First-principles data

cubic zinc sulfide, zinc monovacancy next to an interstitial hydrogen atom, charge -1, C3v symmetry, local vibrational mode: the 2nd highest of 3, a bend or wag of H across its bond to S, 2-fold degenerate by DFT-r2SCAN => deuterium isotopic shift Δν in the harmonic approximation (D substituted for the defect H) -148.4 cm⁻¹, harmonic frequency ratio r = ω(H)/ω(D) for deuterium substitution of the defect's hydrogen 1.351
zinc-blende gallium phosphide, silicon substituting for gallium next to silicon substituting for gallium, charge +1, C2v symmetry, local vibrational mode: the highest of 6, shared by the defect's Si and Si by DFT-r2SCAN (remark: a nearby empty level may soften the modes too much) => Δω_harm (²⁸Si → ³⁰Si, both defect Si atoms) -7.7 cm⁻¹
molybdenite (molybdenum disulfide) [#194], carbon substituting for sulfur next to carbon substituting for sulfur, 2H polytype, at the measured lattice, charge -2, D3h symmetry, local vibrational mode: the 3rd highest of 4, shared by the defect's C and C, 2-fold degenerate by DFT-r2SCAN => ¹²C→¹³C isotope shift of the harmonic frequency with both defect C atoms substituted -26.5 cm⁻¹
4H-SiC [P63mc], B on C's site next to interstitial F, 4H polytype, charge +2, Cs symmetry, local vibrational mode: the 2nd highest of 2, an asymmetric Si-B-Si stretch by DFT-r2SCAN => ¹¹B→¹⁰B isotope shift of the harmonic frequency for the defect's B atom 37.8 cm⁻¹
beta-Si3N4 [P63/m], Ge on Si's site next to Si on N's site, charge +2, Cs symmetry, local vibrational mode: the highest of 3, mainly a stretch of N-Si by DFT-r2SCAN (remark: may lie within the host's longitudinal optical band) => isotopic shift Δν in the harmonic approximation (³⁰Si relative to ²⁸Si at the Si atom of the defect) -4.3 cm⁻¹
2H-tungsten disulfide [#194], carbon substituting for sulfur next to a sulfur monovacancy, 2H polytype, at the measured lattice, charge -1, Cs but nearly C3v symmetry, local vibrational mode: the highest of 3 by DFT-r2SCAN => harmonic isotope shift ν(¹³C) − ν(¹²C) for substitution of the defect C atom -29.4 cm⁻¹
C [Fd-3m], Ge on C's site next to interstitial H, charge +1, C1 symmetry, local vibrational mode: the 2nd highest of 2 by DFT-r2SCAN => deuterium isotopic shift Δν in the harmonic approximation (D substituted for the defect H) -229.4 cm⁻¹, harmonic frequency ratio r = ω(H)/ω(D) for deuterium substitution of the defect's hydrogen 1.163
2H-tungsten diselenide, oxygen substituting for selenium next to phosphorus substituting for selenium, 2H polytype, at the measured lattice, charge 0, C1 symmetry, local vibrational mode: the 3rd highest of 7 by DFT-r2SCAN => isotopic shift in harmonic frequency when the defect's ¹⁶O is replaced by ¹⁸O -26.5 cm⁻¹